Computed values

crystal	symmetry	system	theory	remark	result	experimental value
SrPbTi2O6	P4/mmm	-	HSE03	-	computed direct gap Eg,dir 3.181 eV	-
TiZrO4	Cmmm	on the lattice of HfZrO4	DFT-PBEsol	-	mean nearest-neighbour (NN) spacing 2.048 Å; average distance from the Ti site to its 6 nearest neighbors 2.037 Å	-
Cu2SeBr2	Pmmm	at a pressure of 2 GPa	DFT (LDA)	-	volume 23 Å³/atom	-
TaNb2C3	I4/mmm	-	DFT-PBEsol	-	volume 11 Å³/atom	-
In2Ga3AlAs6	P1	biaxially strained by -1.2% in the (001) plane	DFT-PBEsol	doubtful: it relaxed to a cell whose proportions differ from the given one's by over 8%	electron effective mass m* 0.03 m0	-
GeSiO4	P6_3mc	-	rSCAN	-	computed direct gap Eg,dir 5.063 eV	-
bcc Rb	-	-	optB88-vdW	-	elastic tensor component C44 3.88 GPa; polycrystalline Poisson's ratio ν (Hill average) 0.353	C44 1.7 GPa (bcc, 298 K), Poisson's ratio 0.292 (bcc)
Zr3Nb2O10	C2/m	-	DFT-PBEsol	-	enthalpy of formation -3.1 eV/atom	-
FePtNi	P3m1	-	optB86b-vdW	-	magnetic moment 1.2 μB/atom	-
Cd6S3Se2Te	P4/mmm	at a pressure of 6 GPa	WC	doubtful	electronic density of states near the Fermi level (within about 0.4 eV) 0.154 states/eV per atom	-
SrSi2	P6/mmm	-	DFT-PBEsol	-	density 3.600 g cm⁻³; mean nearest-neighbour (NN) spacing 2.673 Å; unit-cell parameter a 4.100 Å; c 4.555 Å; average distance from the Sr site to its 12 nearest neighbors 3.285 Å	SrSi2 (phase not stated): density 3.35 g/cm³ (cubic)
FeB-type TiSi	Pnma	-0.5% uniaxial strain along [010]	DFT-r2SCAN	-	electronic density of states near the Fermi level (within about 0.2 eV) 0.282 states/eV per atom; energy relative to the unstrained structure 0.294 meV/atom; uniaxial tensile stress (negative in compression) -1.140 GPa	-